First-principles data

At the r2SCAN level, Ca2PbSiN4 (I-42m) shows a r2SCAN BTE mean free path Λ50 at 50% thermal conductivity accumulation at 300 K of 31.6 nm and a 4ph scattering rate Γ_4ph normalised by the total rate for heat-carrying modes at 300 K (BTE with r2SCAN force constants) of 4.4 %.
According to r2SCAN, NaGdPd2F8 (I422) has a r2SCAN BTE mean free path Λ50 at 50% thermal conductivity accumulation at 300 K of 25.1 nm, a 4ph scattering rate Γ_4ph normalised by the total rate for heat-carrying modes at 300 K (BTE with r2SCAN force constants) of 8.8 % and an increase in κL from natural abundance to isotopically pure at 300 K in r2SCAN of 0.33 %.
At the r2SCAN level, BaBe2(BO3)2 (Fddd) shows a r2SCAN BTE mean free path Λ50 at 50% thermal conductivity accumulation at 300 K of 8.5 nm, a direction-averaged phonon thermal conductivity of the isotopically pure crystal at 300 K from the Boltzmann transport equation with r2SCAN of 4.41 W m-1 K-1 and a 4ph scattering rate Γ_4ph normalised by the total rate for heat-carrying modes at 300 K (BTE with r2SCAN force constants) of 13.9 %.
At the r2SCAN level, Nb3N2 (R-3c) shows a r2SCAN BTE mean free path Λ50 at 50% thermal conductivity accumulation at 300 K of 109.8 nm and a 4-phonon to total scattering rate ratio τ_4ph⁻¹/τ_tot⁻¹ for heat-carrying modes at 300 K (r2SCAN) of 11.07 %.
According to r2SCAN, Cu2ZnSnTeSe3 (Cm) has a r2SCAN BTE mean free path Λ50 at 50% thermal conductivity accumulation at 300 K of 133.5 nm and a 4-phonon to total scattering rate ratio τ_4ph⁻¹/τ_tot⁻¹ for heat-carrying modes at 300 K (r2SCAN) of 13.3 %.
According to r2SCAN+rVV10, CrSI (Pmmn) has a r2SCAN BTE mean free path Λ50 at 50% thermal conductivity accumulation at 300 K of 43.8 nm and a 4ph scattering rate Γ_4ph normalised by the total rate for heat-carrying modes at 300 K (BTE with r2SCAN force constants) of 11.8 %.
At the r2SCAN level, IrF4 (Fdd2) shows a r2SCAN BTE mean free path Λ50 at 50% thermal conductivity accumulation at 300 K of 40.6 nm and a 4ph scattering rate Γ_4ph normalised by the total rate for heat-carrying modes at 300 K (BTE with r2SCAN force constants) of 12.2 %.
According to r2SCAN, Sr4RuO6 (R-3c) has a r2SCAN BTE mean free path Λ50 at 50% thermal conductivity accumulation at 300 K of 27.3 nm and a 4ph scattering rate Γ_4ph normalised by the total rate for heat-carrying modes at 300 K (BTE with r2SCAN force constants) of 5.0 %.
At the r2SCAN+rVV10 level, HgIn2GeAs4 (I-42m) shows a r2SCAN BTE mean free path Λ50 at 50% thermal conductivity accumulation at 300 K of 56.8 nm and a 4ph scattering rate Γ_4ph normalised by the total rate for heat-carrying modes at 300 K (BTE with r2SCAN force constants) of 25.2 %.
According to r2SCAN, PbCu2CdSeS3 (Cm) has a r2SCAN BTE mean free path Λ50 at 50% thermal conductivity accumulation at 300 K of 88.9 nm and a 4ph scattering rate Γ_4ph normalised by the total rate for heat-carrying modes at 300 K (BTE with r2SCAN force constants) of 16.5 %.
At the r2SCAN level, InGaO2 (R-3m) shows a r2SCAN BTE mean free path Λ50 at 50% thermal conductivity accumulation at 300 K of 40.3 nm and a 4ph scattering rate Γ_4ph normalised by the total rate for heat-carrying modes at 300 K (BTE with r2SCAN force constants) of 7.1 %.
According to r2SCAN, Er3B5O12 (Pmna) has a r2SCAN BTE mean free path Λ50 at 50% thermal conductivity accumulation at 300 K of 85.2 nm, a direction-averaged phonon thermal conductivity of the isotopically pure crystal at 300 K from the Boltzmann transport equation with r2SCAN of 7.91 W m-1 K-1 and a 4ph scattering rate Γ_4ph normalised by the total rate for heat-carrying modes at 300 K (BTE with r2SCAN force constants) of 4.9 %.
According to r2SCAN, Gd3YO6 (R-3) has a r2SCAN BTE mean free path Λ50 at 50% thermal conductivity accumulation at 300 K of 111.8 nm and a 4ph scattering rate Γ_4ph normalised by the total rate for heat-carrying modes at 300 K (BTE with r2SCAN force constants) of 2.6 %.
According to r2SCAN, wolframite NiWO4 has a r2SCAN BTE mean free path Λ50 at 50% thermal conductivity accumulation at 300 K of 41.0 nm and a 4ph scattering rate Γ_4ph normalised by the total rate for heat-carrying modes at 300 K (BTE with r2SCAN force constants) of 3.9 %.
According to r2SCAN, CuMnGaSe3 (Cm) has a r2SCAN BTE mean free path Λ50 at 50% thermal conductivity accumulation at 300 K of 99.0 nm and a 4ph scattering rate Γ_4ph normalised by the total rate for heat-carrying modes at 300 K (BTE with r2SCAN force constants) of 16.0 %.
At the r2SCAN level, Gd6NiTe2 (P-62m) shows a r2SCAN BTE mean free path Λ50 at 50% thermal conductivity accumulation at 300 K of 15.2 nm, a 4ph scattering rate Γ_4ph normalised by the total rate for heat-carrying modes at 300 K (BTE with r2SCAN force constants) of 6.3 % and an increase in κL from natural abundance to isotopically pure at 300 K in r2SCAN of 1.5 %.
At the r2SCAN+rVV10 level, In2BiP (I-42d) shows a r2SCAN BTE mean free path Λ50 at 50% thermal conductivity accumulation at 300 K of 145.0 nm and a 4ph scattering rate Γ_4ph normalised by the total rate for heat-carrying modes at 300 K (BTE with r2SCAN force constants) of 22.0 %.
According to r2SCAN+rVV10, GdI2Br (C2/m) has a r2SCAN BTE mean free path Λ50 at 50% thermal conductivity accumulation at 300 K of 10.2 nm and a 4ph scattering rate Γ_4ph normalised by the total rate for heat-carrying modes at 300 K (BTE with r2SCAN force constants) of 18.9 %.
At the r2SCAN level, CuGeAsSe (R3m) shows a r2SCAN BTE mean free path Λ50 at 50% thermal conductivity accumulation at 300 K of 126.4 nm and a 4-phonon to total scattering rate ratio τ_4ph⁻¹/τ_tot⁻¹ for heat-carrying modes at 300 K (r2SCAN) of 12.9 %.
At the r2SCAN level, Sc3SbTe3 (I4132) shows a r2SCAN BTE mean free path Λ50 at 50% thermal conductivity accumulation at 300 K of 76.6 nm and a 4ph scattering rate Γ_4ph normalised by the total rate for heat-carrying modes at 300 K (BTE with r2SCAN force constants) of 6.1 %.
At the r2SCAN+rVV10 level, HgZn2Se3 (Cc) shows a r2SCAN BTE mean free path Λ50 at 50% thermal conductivity accumulation at 300 K of 26.0 nm and a 4ph scattering rate Γ_4ph normalised by the total rate for heat-carrying modes at 300 K (BTE with r2SCAN force constants) of 27.7 %.
At the r2SCAN+rVV10 level, ScTe2 (Immm) shows a r2SCAN BTE mean free path Λ50 at 50% thermal conductivity accumulation at 300 K of 21.1 nm and a 4ph scattering rate Γ_4ph normalised by the total rate for heat-carrying modes at 300 K (BTE with r2SCAN force constants) of 5.5 %.
According to r2SCAN+rVV10, HfGeO3 (R-3) has a r2SCAN BTE mean free path Λ50 at 50% thermal conductivity accumulation at 300 K of 131.5 nm, a direction-averaged phonon thermal conductivity of the isotopically pure crystal at 300 K from the Boltzmann transport equation with r2SCAN of 8.76 W m-1 K-1 and a 4ph scattering rate Γ_4ph normalised by the total rate for heat-carrying modes at 300 K (BTE with r2SCAN force constants) of 6.7 %.
According to r2SCAN, Ag4Mo5O17 (P-1) has a r2SCAN BTE mean free path Λ50 at 50% thermal conductivity accumulation at 300 K of 1.0 nm and a 4ph scattering rate Γ_4ph normalised by the total rate for heat-carrying modes at 300 K (BTE with r2SCAN force constants) of 20.3 %.
At the r2SCAN level, MnSnF6 (R-3) shows a r2SCAN BTE mean free path Λ50 at 50% thermal conductivity accumulation at 300 K of 10.8 nm and a 4ph scattering rate Γ_4ph normalised by the total rate for heat-carrying modes at 300 K (BTE with r2SCAN force constants) of 20.0 %.
According to r2SCAN, La2C2Se (C2/c) has a r2SCAN BTE mean free path Λ50 at 50% thermal conductivity accumulation at 300 K of 20.6 nm and a 4ph scattering rate Γ_4ph normalised by the total rate for heat-carrying modes at 300 K (BTE with r2SCAN force constants) of 14.2 %.
According to r2SCAN, W5N6 (P63/mcm) has a r2SCAN BTE mean free path Λ50 at 50% thermal conductivity accumulation at 300 K of 120.6 nm and a 4ph scattering rate Γ_4ph normalised by the total rate for heat-carrying modes at 300 K (BTE with r2SCAN force constants) of 6.3 %.
According to r2SCAN, ZrVF6 (Fm-3m) has a r2SCAN BTE mean free path Λ50 at 50% thermal conductivity accumulation at 300 K of 4.1 nm and a 4ph scattering rate Γ_4ph normalised by the total rate for heat-carrying modes at 300 K (BTE with r2SCAN force constants) of 25.0 %.
According to r2SCAN+rVV10, EuCd2I6 (R-3m) has a r2SCAN BTE mean free path Λ50 at 50% thermal conductivity accumulation at 300 K of 11.7 nm and a 4ph scattering rate Γ_4ph normalised by the total rate for heat-carrying modes at 300 K (BTE with r2SCAN force constants) of 12.9 %.
At the r2SCAN level, SrCaCoN2 (C2/m) shows a r2SCAN BTE mean free path Λ50 at 50% thermal conductivity accumulation at 300 K of 19.1 nm and a 4ph scattering rate Γ_4ph normalised by the total rate for heat-carrying modes at 300 K (BTE with r2SCAN force constants) of 6.8 %.
According to r2SCAN, AgV2O6 (P-1) has a r2SCAN BTE mean free path Λ50 at 50% thermal conductivity accumulation at 300 K of 10.0 nm and a 4ph scattering rate Γ_4ph normalised by the total rate for heat-carrying modes at 300 K (BTE with r2SCAN force constants) of 7.0 %.
At the r2SCAN level, Hf3Al3N (Fd-3m) shows a r2SCAN BTE mean free path Λ50 at 50% thermal conductivity accumulation at 300 K of 59.5 nm, a 4ph scattering rate Γ_4ph normalised by the total rate for heat-carrying modes at 300 K (BTE with r2SCAN force constants) of 2.8 % and an increase in κL from natural abundance to isotopically pure at 300 K in r2SCAN of 1.0 %.